{"compound": "4H-SiC", "space_group": "P63mc", "system": "B on C's site next to B on C's site, 4H polytype, charge -1, spin 1/2, on the quasi-cubic site of C and the quasi-cubic site of C, about Cs symmetry, nucleus: Si with 3 C at 1.88 to 1.91 Å and 1 B at 1.96 Å, 1.96 Å from the atom with the most spin, mean of 2 alike", "method": "DD-PBE0 on HSE06 geometries", "remark": "the isotropic part lacks core polarization", "isotropic ²⁹Si hyperfine parameter A_iso [MHz]": -53.6, "anisotropic ²⁹Si hyperfine constant b (A∥ = a + 2b) [MHz]": -11.7}
{"compound": "diamond cubic elemental silicon", "system": "S_Si, charge +1, spin 1/2, about C3v symmetry, nucleus: Si with 3 Si at 2.35 Å and 1 S at 2.45 Å, with the most spin, mean of 3 alike", "method": "PBEsol on HSE06 geometries", "remark": "the isotropic part lacks core polarization", "isotropic ²⁹Si hyperfine parameter A_iso [MHz]": -20.3, "anisotropic ²⁹Si hyperfine constant b (A∥ = a + 2b) [MHz]": -10.5}
{"compound": "beta-trisilicon tetranitride", "system": "N_Si, charge +2, spin 1/2, about Cs symmetry, nucleus: Si with 4 N at 1.72 to 1.73 Å, 1.72 Å from the atom with the most spin, the lower in isotropic coupling's size of 2 such", "method": "DD-PBE0 on HSE06 geometries", "remark": "the isotropic part lacks core polarization", "isotropic ²⁹Si hyperfine parameter A_iso [MHz]": 30.4, "anisotropic ²⁹Si hyperfine constant b (A∥ = a + 2b) [MHz]": 0.70}
{"compound": "zinc-blende SiGe", "space_group": "F-43m", "system": "interstitial H next to interstitial O, an ordered alloy, charge 0, spin 1/2, about Cs symmetry, nucleus: Si with 4 Ge at 2.38 to 2.40 Å, 2.38 Å from the atom with the most spin", "method": "HSE06", "remark": "this charge is never the stable one; the isotropic part lacks core polarization", "isotropic ²⁹Si hyperfine parameter A_iso [MHz]": -28.1, "anisotropic ²⁹Si hyperfine constant b (A∥ = a + 2b) [MHz]": -4.83}
{"compound": "low quartz (silicon(IV) oxide)", "system": "Al_Si, charge +1, spin 1, about C2 symmetry, nucleus: Si with 4 O at 1.60 to 1.61 Å, 3.73 Å from the atom with the most spin, mean of 2 alike", "method": "r2SCAN on HSE06 geometries", "remark": "HSE06, which gave the structure, may spread the hole too far; the isotropic part lacks core polarization", "isotropic ²⁹Si hyperfine parameter A_iso [MHz]": 3.35, "anisotropic ²⁹Si hyperfine constant b (A∥ = a + 2b) [MHz]": -0.28}
{"compound": "disilicon dinitride oxide (Si2N2O)", "space_group": "Cmc2_1", "system": "N_O, charge 0, spin 1/2, about Cs symmetry, nucleus: Si with 4 N at 1.70 to 1.72 Å, 1.7 Å from the atom with the most spin, mean of 2 alike", "method": "r2SCAN on HSE06 geometries", "remark": "the isotropic part lacks core polarization", "isotropic ²⁹Si hyperfine parameter A_iso [MHz]": 33.7, "anisotropic ²⁹Si hyperfine constant b (A∥ = a + 2b) [MHz]": -0.78}